Ba2Ca2BiSbS [I4mm] was studied in r2SCAN+rVV10, where its band gap pressure coefficient equals -48.2 meV/GPa, its calculated derivative of the band gap with respect to ln V equals 1.82 eV, its calculated slope of the minimum direct gap vs. ln(V/V0) equals 1.82 eV and its bulk modulus of elasticity equals 37.7 GPa. Within r2SCAN meta-GGA, ScRu2Al [P4/mmm, tetragonal] is found to have a 450 nm reflectance of 39 %, a 550 nm reflectance of 28 %, a 633 nm reflectance of 45 % and a 650 nm reflectance of 49 %. Within r2SCAN+U, Sr4CuRh2O9 [C2] is found to have an E_form of -2.1 eV/atom. Within r2SCAN meta-GGA, ordered Ta0.5Nb2.5Pt [P-4m2, tetragonal] (remark: metallic, and in good metals electrons carry most of the heat) is found to have a K/G of 2.39, a longitudinal acoustic velocity of 5.25 km s⁻¹, a transverse wave speed cT of 2.72 km s⁻¹, an average speed of sound of 3.04 km s⁻¹, a ΘD of 351 K and a κL,min of 0.89 W/mK. rock-salt CsF [Fm-3m] was studied in r2SCAN with spin–orbit coupling, where its ΔSO equals 0.19 eV, its valence-band spin-splitting energy equals 0.00 meV, its coefficient α of the SOC-induced valence-band spin splitting equals 0.00 eV Å, its spin splitting of the conduction band equals 0.00 meV and its conduction-band spin-splitting coefficient α equals 0.00 eV Å. Mg2CdZnS4 [I-42m, tetragonal] was studied in r2SCAN meta-GGA, where its EFG Vzz (Zn) equals -0.59 ×10²¹ V/m², its ηQ(Zn) equals 0.00, its magnitude of e²qQ/h at the Zn site equals 1.73 MHz, its maximum zinc nuclear quadrupole resonance (NQR) frequency equals 0.518 MHz, its EFG Vzz (S) equals 3.61 ×10²¹ V/m² and its ηQ(S) equals 0.98. SrCu2GeSi [I4mm, tetragonal] was studied in r2SCAN meta-GGA, where its L* (CIELAB colour) equals 68, its colour parameter a* equals -3, its b* (CIELAB color) equals -3 and its C* value in CIELAB color space equals 4. Within r2SCAN+rVV10, C2H9Cl2N5 [P21/c, monoclinic] is found to have an electron mass 3° off the a-axis of 2.2 m₀, an electron m* (∥ b) of 2.8 m₀ and an effective mass of electrons at an angle of 3° to the normal of the ab plane of 6.0 m₀.